First-principles data

We ran PET-OMAD-S (machine-learned potential) on HfTaC2 (R-3m) and found that its lowest optical phonon at the zone centre (negative if imaginary) is 124.7 cm⁻¹.